At the r²SCAN+rVV10 with HSE06 band edges level, the cubic RbBr(100)/cubic AlP(100) heterointerface shows a valence offset (film less substrate) of -1.38 eV and a conduction offset (film less substrate) of 1.72 eV.

According to r²SCAN+rVV10 with HSE06 band edges, Fd-3m MgAl2O4(100) on F-43m GaP(100), fit 2 has a valence offset (film less substrate) of -3.97 eV and a conduction offset (film less substrate) of 1.08 eV.

At the r²SCAN+rVV10 with HSE06 band edges level, P4/nmm LaOF(100) on I-42d CuInS2(110) shows a valence offset (film less substrate) of -2.58 eV and a conduction offset (film less substrate) of 2.62 eV.

At the r²SCAN+rVV10 with HSE06 band edges level, the chalcopyrite AgGaTe2(103)/orthorhombic K2S3(110) heterointerface shows a valence offset (film less substrate) of 0.0307 eV and a conduction offset (film less substrate) of -1.28 eV.

At the r²SCAN+rVV10 with HSE06 band edges level, the hexagonal Li3P(10-10)/hexagonal WSe2(0001) heterointerface shows a valence offset (film less substrate) of 0.752 eV and a conduction offset (film less substrate) of 0.621 eV.

According to r²SCAN+rVV10 with HSE06 band edges, the rutile CoF2(110)/tetragonal MnF2(110) heterointerface has a valence offset (film less substrate) of 0.0467 eV and a conduction offset (film less substrate) of 0.197 eV.

At the r²SCAN+rVV10 with HSE06 band edges level, the orthorhombic SrCaGe(100)/rock-salt MgO(100) heterointerface shows a valence offset (film less substrate) of 4.56 eV and a conduction offset (film less substrate) of -1.28 eV.

At the r²SCAN+rVV10 with HSE06 band edges level, the orthorhombic Sb2S3(100)/rhombohedral CaCN2(01-12) heterointerface shows a valence offset (film less substrate) of 0.342 eV and a conduction offset (film less substrate) of -2.73 eV.